* ScW2Al4 (I4/mmm, #139): DFT (r2SCAN) (remark: metallic, and in good metals electrons carry most of the heat) electronic thermal conductivity by Wiedemann Franz at 300 K 40 W/(m K), bulk over shear modulus 1.55, longitudinal sound speed 6.23 km/s, transverse sound speed 3.67 km/s, mean sound speed 4.06 km/s, Debye temperature 476 K, minimum lattice thermal conductivity 1.2 W/(m K)
* tulameenite (FePt2Cu): DFT (r2SCAN) (remark: metallic, and in good metals electrons carry most of the heat) electronic thermal conductivity by Wiedemann Franz at 300 K (PBEsol) 37 W/(m K), bulk over shear modulus 2.53, longitudinal sound speed 4.67 km/s, transverse sound speed 2.38 km/s, mean sound speed 2.66 km/s, Debye temperature 332 K, minimum lattice thermal conductivity 0.92 W/(m K)
* MgRuGa (Cmcm, #63): DFT (r2SCAN) (remark: metallic, and in good metals electrons carry most of the heat) electronic thermal conductivity by Wiedemann Franz at 300 K 26 W/(m K), bulk over shear modulus 1.31, longitudinal sound speed 4.68 km/s, transverse sound speed 2.88 km/s, mean sound speed 3.18 km/s, Debye temperature 378 K, minimum lattice thermal conductivity 0.93 W/(m K)
* ZrTiB4 (P6/mmm): DFT (r2SCAN) (remark: metallic, and in good metals electrons carry most of the heat) electronic thermal conductivity by Wiedemann Franz at 300 K 120 W/(m K), bulk over shear modulus 1.00, longitudinal sound speed 10.4 km/s, transverse sound speed 6.84 km/s, mean sound speed 7.49 km/s, Debye temperature 1057 K, minimum lattice thermal conductivity 3.0 W/(m K)
* BaSrPdAl (R3m): r2SCAN+rVV10 (remark: metallic, and in good metals electrons carry most of the heat) electronic thermal conductivity by Wiedemann Franz at 300 K (r2SCAN) 10 W/(m K), bulk over shear modulus 3.42, longitudinal sound speed 2.55 km/s, transverse sound speed 1.17 km/s, mean sound speed 1.32 km/s, Debye temperature 119 K, minimum lattice thermal conductivity 0.25 W/(m K)
* MgTiCuIn (P4mm, #99): DFT (r2SCAN) (remark: metallic, and in good metals electrons carry most of the heat) electronic thermal conductivity by Wiedemann Franz at 300 K 17 W/(m K), bulk over shear modulus 1.80, longitudinal sound speed 4.91 km/s, transverse sound speed 2.77 km/s, mean sound speed 3.08 km/s, Debye temperature 353 K, minimum lattice thermal conductivity 0.86 W/(m K)
* MoAl5 (P6322): DFT (r2SCAN) (remark: metallic, and in good metals electrons carry most of the heat) electronic thermal conductivity by Wiedemann Franz at 300 K 62 W/(m K), bulk over shear modulus 1.26, longitudinal sound speed 8.07 km/s, transverse sound speed 5.02 km/s, mean sound speed 5.53 km/s, Debye temperature 665 K, minimum lattice thermal conductivity 1.6 W/(m K)
* Li3Ga2 (R-3m, #166): DFT (r2SCAN) (remark: metallic, and in good metals electrons carry most of the heat) electronic thermal conductivity by Wiedemann Franz at 300 K 59 W/(m K), bulk over shear modulus 1.10, longitudinal sound speed 5.11 km/s, transverse sound speed 3.27 km/s, mean sound speed 3.59 km/s, Debye temperature 435 K, minimum lattice thermal conductivity 1.1 W/(m K)
* TbCoSi2 (Cmcm, #63): DFT (r2SCAN) (remark: metallic, and in good metals electrons carry most of the heat) electronic thermal conductivity by Wiedemann Franz at 300 K 29 W/(m K), bulk over shear modulus 2.00, longitudinal sound speed 5.63 km/s, transverse sound speed 3.08 km/s, mean sound speed 3.43 km/s, Debye temperature 405 K, minimum lattice thermal conductivity 1.0 W/(m K)
* Y2Ag3 (I4/mmm, #139): DFT (r2SCAN) (remark: metallic, and in good metals electrons carry most of the heat) electronic thermal conductivity by Wiedemann Franz at 300 K 30 W/(m K), bulk over shear modulus 2.81, longitudinal sound speed 3.90 km/s, transverse sound speed 1.91 km/s, mean sound speed 2.15 km/s, Debye temperature 227 K, minimum lattice thermal conductivity 0.54 W/(m K)
* ZrGe (zirconium monogermanide) (Fm-3m, #225): DFT (r2SCAN) (remark: metallic, and in good metals electrons carry most of the heat) electronic thermal conductivity by Wiedemann Franz at 300 K 26 W/(m K), bulk over shear modulus 2.18, longitudinal sound speed 5.30 km/s, transverse sound speed 2.83 km/s, mean sound speed 3.16 km/s, Debye temperature 344 K, minimum lattice thermal conductivity 0.81 W/(m K)
* MoPd (Pmma): DFT (r2SCAN) (remark: metallic, and in good metals electrons carry most of the heat) electronic thermal conductivity by Wiedemann Franz at 300 K 36 W/(m K), bulk over shear modulus 2.45, longitudinal sound speed 5.83 km/s, transverse sound speed 3.00 km/s, mean sound speed 3.35 km/s, Debye temperature 405 K, minimum lattice thermal conductivity 1.1 W/(m K)
* Ru2GaGe (P4/mmm, #123): DFT (r2SCAN) (remark: metallic, and in good metals electrons carry most of the heat) electronic thermal conductivity by Wiedemann Franz at 300 K (PBEsol) 59 W/(m K), bulk over shear modulus 2.61, longitudinal sound speed 5.73 km/s, transverse sound speed 2.88 km/s, mean sound speed 3.23 km/s, Debye temperature 404 K, minimum lattice thermal conductivity 1.1 W/(m K)
* Sc2HfS4 (Cmmm, #65): DFT (r2SCAN) (remark: metallic, and in good metals electrons carry most of the heat) electronic thermal conductivity by Wiedemann Franz at 300 K (PBEsol) 20 W/(m K), bulk over shear modulus 1.44, longitudinal sound speed 5.66 km/s, transverse sound speed 3.40 km/s, mean sound speed 3.76 km/s, Debye temperature 414 K, minimum lattice thermal conductivity 0.95 W/(m K)
* Nb5Si3 (I4/mcm): DFT (r2SCAN) (remark: metallic, and in good metals electrons carry most of the heat) electronic thermal conductivity by Wiedemann Franz at 300 K 29 W/(m K), bulk over shear modulus 1.79, longitudinal sound speed 7.02 km/s, transverse sound speed 3.97 km/s, mean sound speed 4.42 km/s, Debye temperature 522 K, minimum lattice thermal conductivity 1.3 W/(m K)
* ScAlGe (Cmcm, #63): DFT (r2SCAN) (remark: metallic, and in good metals electrons carry most of the heat) electronic thermal conductivity by Wiedemann Franz at 300 K 35 W/(m K), bulk over shear modulus 1.54, longitudinal sound speed 6.34 km/s, transverse sound speed 3.74 km/s, mean sound speed 4.14 km/s, Debye temperature 472 K, minimum lattice thermal conductivity 1.1 W/(m K)